Computed values

Crystal & Symmetry & Case & Functional & Remark & Result \\
\hline
Si(100)-p(2×2) (bare surface, buckled dimers) & - & reaction SiCl4 → SiCl3* + Cl*, 1.18 nm² cell, gas at 10 Pa & transition-state theory on r²SCAN+rVV10 & this method missed its lab check on sticking probabilities; a lower path may exist; the path was followed in a higher electronic state; with estimated vibrations & Arrhenius Ea of the reaction from the adsorbed state at 250 °C 0.39 eV; log10 of the attempt frequency for reaction from the adsorbed state in s⁻¹ at 250 °C 12.6; log10 k_fwd (k_fwd in s⁻¹, adsorbed reactant) at 250 °C 8.8; common logarithm of the rate coefficient for the reverse process (per second) at 250 °C -10.1; log10 of the reaction probability at 250 °C -3.8 \\
Ru (ruthenium metal) & P63/mmc & Sn solute atom at an Ru lattice site near the I2 SF on (0001) & r²SCAN & - & Bader charge on Sn at the site closest to the fault plane 0.56 e; nearest-neighbor distance of Sn on the site nearest the fault plane 2.758 Å; Bader charge on Sn in the bulk-like region far from the fault 0.63 e; shortest bond length of Sn in the bulk-like region away from the fault 2.719 Å; relaxation volume at a bulk-like site far from the fault plane 6.0 Å³ \\
Ag at the Σ5 symmetric tilt grain boundary on the (210) plane with [001] tilt axis in fcc Rh & - & substituting on the most compressed Rh site, one solute atom per 0.81 nm² & r²SCAN & this method missed its lab check & segregation energy from substitutional solution in bulk rhodium (negative when the solute is bound) -0.06 eV \\
V_O defect in amorphous In-Ga oxide, In/Ga = 2/1 & - & mean over samples & DD-PBE0 & a learned potential made the glass; not checked against measurements & long-range diffusion barrier relative to the most stable site, q = +2 1.35 eV \\
GaN (gallium(III) nitride) & P63mc & wurtzite structure, in shear on (0001) along [2-1-10], other stresses relaxed & GGA-PBEsol & - & true shear stress at a shear strain of 1.4% 1.28 GPa; true shear stress at a shear strain of 3.5% 3.18 GPa; true shear stress at a shear strain of 7% 6.24 GPa; true shear stress at a shear strain of 10.5% 9.12 GPa; true shear stress at a shear strain of 14% 11.7 GPa; true shear stress at a shear strain of 17.5% 14.0 GPa \\
amorphous SiO2 at 4.1 OH per nm² with surface O-MoOF3* formed via O-H* + MoOF4 → O-MoOF3* + HF & - & H2 adsorbed, 1.45 nm² cell & transition-state theory on ωB97M-V//r²SCAN+rVV10 & not checked against measurements; one patch of a glass that a learned potential made; the slab has a lower form & Arrhenius E_des for intact molecular desorption at 250 °C 0.02 eV; log10 of the first-order rate constant for molecular desorption in s⁻¹ at 150 °C 12.0; log10 of the first-order rate constant for molecular desorption in s⁻¹ at 250 °C 12.0; log10 of the first-order rate constant for molecular desorption in s⁻¹ at 350 °C 12.1; log10 of the first-order rate constant for molecular desorption in s⁻¹ at 450 °C 12.0 \\
reaction Ni(acac)* → Ni(CH3C(O)CHC(CH2)O)* + H* on Ni/Si-terminated NiSi(111) & - & acac: acetylacetonate & r²SCAN+rVV10//rev-vdW-DF2 & this method puts whole depositions too far uphill & ΔE_rxn (species adsorbed separately) -0.12 eV \\
LiSn & P2/m & r2SCAN structure, axes b < a < c & HSE06 + Boltzmann transport with a constant mean free path & the same calculation in r2SCAN missed its lab check; so anisotropic that a polycrystal's value can lie far from the mean & ordinary Hall coefficient R0 in the weak-field limit at 295 K, averaged over directions (negative for electron-like carriers) 1.08 ×10⁻¹⁰ m³/C \\